Simulation summary

LDA run on triclinic NaGa5S9 (P1, triclinic), middle one of the dopant pairs (remark: doubtful: it includes the strain energy of another functional's geometry) finished: interaction energy of the pair (negative for attraction) = 0.316 eV
PBEsol run on orthorhombic Sn4Si2Ge5N (Amm2, orthorhombic), well-separated dopants (remark: doubtful: the cells may differ in a second way, such as a distortion that only some of them made, so their differences needn't come from the stated change) finished: interaction energy of the pair (negative for attraction) = 0.638 eV
GFN1-xTB (tight binding) run on triclinic Ge6Si9Sb (P1, triclinic), middle one of the dopant pairs (remark: doubtful: the cell, or its vacuum, may be too small for this result) finished: interaction energy of the pair (negative for attraction) = 0.447 eV
rVV10 run on rhombohedral Sb12P2Se14Te7 (R3, rhombohedral), well-separated dopants finished: interaction energy of the pair (negative for attraction) = 0.174 eV
MACE-MPA-0 (machine-learned potential) run on Pb4Cd2Sn2AsTe7 (Cm), far pair finished: interaction energy of the pair (negative for attraction) = -0.037 eV
optB88-vdW run on monoclinic SbSe11Cl6 (Cm, monoclinic), well-separated dopants (remark: doubtful: it includes the strain energy of another functional's geometry) finished: interaction energy of the pair (negative for attraction) = -0.405 eV
r2SCAN run on Zr2Pt4S6AsSe5 (Cm), far pair (remark: doubtful: it includes the strain energy of another functional's geometry) finished: interaction energy of the pair (negative for attraction) = 1.458 eV
r2SCAN+SOC run on Ti8Al7Ge (Immm), close pair (remark: doubtful: it includes the strain energy of another functional's geometry) finished: interaction energy of the pair (negative for attraction) = 0.054 eV
optPBE-vdW run on Rh3Al2Pt22 (Fmm2), middle pair (remark: doubtful: it includes the strain energy of another functional's geometry) finished: interaction energy of the pair (negative for attraction) = 0.046 eV
HSE06 run on Ga6Al15Si2P19 (P1), far pair (remark: doubtful: it includes the strain energy of another functional's geometry) finished: interaction energy of the pair (negative for attraction) = -0.221 eV
LDA run on trigonal Cd9Se3Te5S (P31m, trigonal), middle one of the dopant pairs (remark: doubtful: it includes the strain energy of another functional's geometry) finished: interaction energy of the pair (negative for attraction) = -0.071 eV
r2SCAN run on triclinic Mg4Sc4Sn4PN11 (P1, triclinic), well-separated dopants finished: interaction energy of the pair (negative for attraction) = -0.724 eV